HSE (33% exact exchange) defect energies in mass action predicts that GaSb, doped with 10^20.05 cm⁻³ Zn, grown at 700 °C with anion share 0.6 and 10^−1 bar of hydrogen, annealed at 400 °C has a log₁₀ of the free-hole density n_h in cm⁻³ of 20.05, a log10 of the compensating charge concentration in cm⁻³ of 16.21, a base-10 logarithm of the equilibrium solubility in cm⁻³ of 20.54 and a supersaturation (μ − μ_sat) of -0.319 eV.